When BrIZr in Pnnm (temperature: 900, bands: hse06, carriers: holes, doping: 19) is calculated with AMSET without the carriers' screening of phonons (r²SCAN's bands fitted to HSE06's, with spin-orbit coupling), the Seebeck coefficient calculated with AMSET at 900 K and a hole concentration of 10¹⁹ cm⁻³ is 452 μV/K, the maximum p-type power factor at 900 K from AMSET is 41.3 μW/(cm K²), the AMSET best-axis power factor S²σ at optimal hole doping at 900 K is 64.7 μW/(cm K²), the p-type power factor anisotropy at 900 K (AMSET, best-axis peak over worst-axis value at the same doping) is 117.0 and the maximum p-type thermoelectric figure of merit at 900 K (assumed κ$_L$) is 2.37.